DFT results

tetragonal Sc₂YTiO₆ [P4/mmm, no. 123] / DFT (PBEsol) / density of states within about 0.2 eV of the Fermi energy 0.397 states/eV per atom / spin polarization near the Fermi level 100 % / largest atomic spin magnetic moment 1.089 Bohr magnetons